First-principles data

## the gas-phase ion-pair formation e⁻ + TiCl3(hfac) → TiCl2(hfac)⁺ + Cl⁻ + e⁻, hfac: hexafluoroacetylacetonato
r2SCAN-D4//ωB97X-D3(BJ) results
remark: not checked against measurements
thermochemical threshold energy at 0 K: 7.30 eV

## the gas-phase dissociative ionization e⁻ + MoCpCl(CO) → MoCpCl⁺ + CO + 2 e⁻
CCSD(T)//ωB97X-D3(BJ) results
remark: not checked against measurements; some of this molecule's thresholds have a large triples correction
thermochemical threshold energy at 0 K: 7.96 eV

## gas-phase dissociative electron attachment e⁻ + VPhCl3 → VPhCl2 + Cl⁻
B2GP-PLYP-D3(BJ)//ωB97X-D3(BJ) results
remark: not checked against measurements
thermochemical threshold energy at 0 K: 0.15 eV

## gas-phase ion-pair formation e⁻ + CoCp(CO)(OH2) → CoCp(CO)⁻ + H2O⁺ + e⁻
B2GP-PLYP-D3(BJ)//ωB97X-D3(BJ) results
remark: not checked against measurements; a ground state's spin is unsure; spin-contaminated
thermochemical threshold energy at 0 K: 11.81 eV

## the gas-phase dissociative ionization e⁻ + LaPhCl2 → LaPhCl + Cl⁺ + 2 e⁻
r2SCAN-D4//ωB97X-D3(BJ) results
remark: not checked against measurements
thermochemical threshold energy at 0 K: 18.33 eV

## gas-phase dissociative electron attachment e⁻ + MnCp(C2Me2)(CO) → Mn(C2Me2)(CO)⁻ + Cp, C2Me2: 2-butyne
PBE0-D3(BJ)//ωB97X-D3(BJ) results
remark: not checked against measurements; a ground state's spin is unsure
thermochemical threshold energy at 0 K: 2.12 eV

## gas-phase dissociative ionization e⁻ + Co(EtCp)F → Co(EtCp)⁺ + F + 2 e⁻
ωB97M-V//ωB97X-D3(BJ) results
remark: not checked against measurements
thermochemical threshold energy at 0 K: 11.91 eV

## the gas-phase dissociative ionization e⁻ + Sn(GeH3)Cl3 → Sn(GeH3)Cl2 + Cl⁺ + 2 e⁻
CCSD(T)//ωB97X-D3(BJ) results
remark: not checked against measurements
thermochemical threshold energy at 0 K: 16.61 eV